Computed values

Formula  Functional  Remark  log10 of the reverse rate constant in s⁻¹ at 300 °C, per site at unit coverages
cleavage of the ring–SiH3 bond in cyclo[C(CH2CH3)(SiH3)CHCHCHCH]*, giving (EtCp)* and SiH3*, on the (010) face of NiSi terminated by Ni/Si (axes b < a < c)  harmonic transition-state theory on RPBE//rev-vdW-DF2  a pose with a barely broken bond is lower  0.3
reaction Rh(MeCp)* + O* → Rh(cyclo[C(CH2)CHCHCHCH])* + OH* on Rh(100)  harmonic transition-state theory on r2SCAN+rVV10//rev-vdW-DF2  the same calculation in rev-vdW-DF2 missed its lab check on barriers; an adsorbate's ring lies on the surface, and has nearly left its metal; the barrier may be far too high, as the path may not begin at the reactant's lowest pose  -1.5